* LiSbO2 in C2/c: DFT (PBEsol) lowest optical phonon at the zone centre (negative if imaginary) 109.1 cm⁻¹, mean electronic relative permittivity 4.238, long-wavelength refractive index (mean over directions) 2.059